Simulation summary

## melt-quenched amorphous (GeO$_{2}$)$_{0.77}$(BaO)$_{0.23}$
r2SCAN+rVV10 results
remark: a learned potential made the glass
ρ: 4.550 g/cc
Young's modulus E: 56.2 GPa
mean cation coordination number: 5.15
mean nearest-neighbour bond distance: 2.155 Å
formation energy per atom: -2.06 eV per atom

## melt-quenched amorphous (Ta$_{2}$O$_{5}$)$_{0.22}$(HfO$_{2}$)$_{0.377}$(SiO$_{2}$)$_{0.365}$(Nb$_{2}$O$_{5}$)$_{0.038}$
r2SCAN with HSE06's shift results
remark: a learned potential made the glass
calculated E$_{g}$ (Tauc): 4.88 eV
refractive index n at λ = 633 nm: 1.894

## melt-quenched amorphous (GeO$_{2}$)$_{0.697}$(SiO$_{2}$)$_{0.277}$(La$_{2}$O$_{3}$)$_{0.026}$
r2SCAN with HSE06's shift results
remark: a learned potential made the glass
calculated E$_{g}$ (Tauc): 5.13 eV
refractive index n at λ = 633 nm: 1.614

## melt-quenched amorphous B$_{58}$Si$_{25}$H$_{9}$C$_{8}$ (ρ = 1.777 g/cm³)
r2SCAN+rVV10 results
remark: a learned potential made the glass
Young's modulus E: 111 GPa
mean coordination number ⟨r⟩: 4.92
mean nearest-neighbour bond distance: 1.899 Å
formation energy per atom: 0.307 eV per atom
P: -4.0 GPa

## melt-quenched amorphous Ge$_{8}$Si$_{12}$Se$_{56.8}$S$_{23.2}$ (at.%)
r2SCAN+D3 results
remark: a learned potential made the glass
formation energy per atom: -0.196 eV per atom

## melt-quenched amorphous (HfO$_{2}$)$_{0.84}$(MgO)$_{0.16}$
r2SCAN+rVV10 results
remark: a learned potential made the glass
ρ: 8.858 g/cc
Young's modulus E: 147 GPa
mean cation coordination number: 6.16
mean nearest-neighbour bond distance: 2.093 Å
formation energy per atom: -3.63 eV per atom

## melt-quenched amorphous (La$_{2}$O$_{3}$)$_{0.443}$(TiO$_{2}$)$_{0.473}$(Nb$_{2}$O$_{5}$)$_{0.084}$
DFT-r2SCAN results
remark: a learned potential made the glass
static dielectric constant: 22.6

## a-Fe$_{74}$Si$_{10}$P$_{16}$ (at.%)
DFT-r2SCAN results
remark: a learned potential made the glass
ρ: 6.924 g/cc
mean coordination number ⟨r⟩: 12.2
mean nearest-neighbour bond distance: 2.558 Å
formation energy per atom: -0.137 eV per atom

## melt-quenched amorphous Si$_{0.58}$B$_{0.28}$Zr$_{0.14}$O$_{1.671}$N$_{0.126}$
DFT-r2SCAN results
remark: a learned potential made the glass
static dielectric constant: 5.44

## melt-quenched amorphous (Bi$_{2}$O$_{3}$)$_{0.143}$(ZrO$_{2}$)$_{0.286}$(HfO$_{2}$)$_{0.069}$(TeO$_{2}$)$_{0.503}$
r2SCAN with HSE06's shift results
remark: a learned potential made the glass
calculated E$_{g}$ (Tauc): 3.75 eV
refractive index n at λ = 633 nm: 2.134

## melt-quenched amorphous Ge$_{24}$As$_{12}$Te$_{64}$ (at.%)
r2SCAN with HSE06's shift results
remark: a learned potential made the glass
refractive index n at λ = 1550 nm: 4.351

## melt-quenched amorphous (Ta$_{2}$O$_{5}$)$_{0.754}$(GeO$_{2}$)$_{0.246}$
DFT-r2SCAN results
remark: a learned potential made the glass
static dielectric constant: 16.1